First-principles data

Compound & Space group & Theory & Remark & Result \\
\hline
Er3Ge2Ru2Si (010) surface & No. 63 & RPBE & on (010), nearest to Si & energy of N2's fragments side by side in RPBE -2.73 eV \\
N2NaRe & No. 187 & r2SCAN & - & volume 10 Å³/atom \\
ordered Na0.875Li0.125 (110) surface & No. 129 & r2SCAN & - & work function 2.7 eV \\
Nb2Re (01-12) surface & No. 164 & r2SCAN & - & work function 4.0 eV \\
Be2O7SiY2 & No. 15 & r2SCAN & - & magnetic moment 0.0 μB/atom \\
Ge4WZr & No. 181 & r2SCAN & - & magnetic moment 0.0 μB/atom \\
Al4As4PtZn & No. 82 & r2SCAN & - & volume 23 Å³/atom \\
Ge3O16SiZn8 & No. 3 & HSE06 & - & theoretical band gap 3.8 eV \\